1. palladium titanium nickel germanide (PdTiNi<sub>2</sub>Ge<sub>2</sub>) (P-6m2): PBEsol heat of formation -0.28 eV/atom
2. Ca-Ag-Zn-Ni compound Ca<sub>2</sub>Ag<sub>2</sub>ZnNi<sub>7</sub> (Pm): PBEsol heat of formation -0.11 eV/atom
3. ScZrCoZn (P4mm): r²SCAN heat of formation -0.36 eV/atom
4. ordered Ag<sub>2</sub>In<sub>0.5</sub>Ga<sub>0.5</sub>BS<sub>4</sub> (C2): MACE-MPA-0 (machine-learned potential) heat of formation -0.35 eV/atom
5. Hf2VCr2N5 (R3m): MACE-MPA-0 (machine-learned potential) heat of formation -1.09 eV/atom
6. C6H7IO3 (P1): r2SCAN+D3(BJ) heat of formation -0.24 eV/atom
7. SrLi2Pt (Cmcm): PET-OMat-S (machine-learned potential) heat of formation -0.48 eV/atom
8. AlB<sub>2</sub>N<sub>2</sub>P (P3m1): RPA@r2SCAN heat of formation -0.68 eV/atom